Calculations on Ru3Pt4NiAl4 [Cm] with r2SCAN+SOC yield a DOS within ~0.4 eV of E_F of 0.693 states/eV per atom.
With HSE06, we obtain for a TaNiAl2(110) slab [P4/mmm, no. 123] (t_film = 4.0 Å) a DOS within ~0.2 eV of E_F of 0.264 states/eV per atom.
Calculations on an ordered AlAs0.6Sb0.4(010) slab [Cm, no. 8] (t_film = 6.2 Å) with PBEsol+D3 (remark: doubtful: the gap is so narrow that the bands may be crossed or inverted) yield a calculated minimum direct band gap of 0.341 eV.
With HSE06, we obtain for Cr substituting for Au in A15 Ta3Au [Pm-3n] (1 in 8) an energy of substitution of 0.31 eV.
With HSE06, we obtain for neutral interstitial Li in La2NiGeO6 [C2/m, no. 12] (relative to the pure elements, supercell of 30 atoms) (remark: not the ground state; doubtful: it includes the strain energy of another functional's geometry) a formation energy of 3.27 eV.
Calculations on Nb5WPtAl [Pmm2, no. 25] with PET-OMat-S (machine-learned potential) yield a transverse wave speed c_T in a polycrystalline solid of 2.607 km s⁻¹ and a Debye temperature (elastic) of 336.2 K.
With PBEsol, we obtain for a neutral Si self-interstitial in La2Co2GeSi [P4mm, no. 99] (24-atom simulation cell) a DOS within ~0.4 eV of E_F of 0.762 states/eV per atom, a spin polarization around the Fermi energy of 2.28 %, a total spin magnetic moment of the cell of 2.571 Bohr magnetons and a largest local spin magnetic moment μ_spin of 0.569 Bohr magnetons.
With PBEsol, we obtain for AgBC4PN3 [R3m] (remark: doubtful: the cell and its end members may not have kept one structure) a ΔE_mix vs. P-43m AgBC4N4 and P-43m AgBC4P4 of -27.36 meV per atom.